- first intermediate on the HF2⁻ route, with NH4⁺, for aqueous cleavage of the Si–Ge bond of Si(OH)3–GeH3 (cluster model of SiGe), 3 further explicit waters, etchant at 1 mol/L, its parts already together, associative path; at this point: adduct: ωB97M-V/SMD//B3LYP-D4 Wiberg bond index of the Si–Ge bond to the leaving group 0.85, net atomic charge of the silicon centre from intrinsic atomic orbitals 1.60 e, leaving Ge atom charge (IAO) 0.09 e, bond order (Wiberg) of the new Si–F linkage 0.46
- first transition structure for scission of the Si-Ge bond of Si(GeH3)(OH)2-GeH3, a molecular model of SiGe, by the F⁻ ion in water, 1 further explicit water, etchant at 1 mol/L, associative path; at this point: Si-F forms: ωB97M-V/SMD//B3LYP-D4 Wiberg bond index of the Si–Ge bond to the leaving group 0.90, net atomic charge of the silicon centre from intrinsic atomic orbitals 1.18 e, leaving Ge atom charge (IAO) 0.15 e, Si-F Wiberg bond order (forming bond) 0.13
- second intermediate in the aqueous oxidation of the Si-Ge bond of SiF3-Ge(GeH3)3 (a cluster model of SiGe) by peracetic acid, 3 further explicit waters, etchant at 1 mol/L, multistep oxidation; at this point: adduct: ωB97M-V/SMD//B3LYP-D4 Wiberg bond index of the Si–Ge bond to the leaving group 0.77, net atomic charge of the silicon centre from intrinsic atomic orbitals 1.67 e, leaving Ge atom charge (IAO) -0.22 e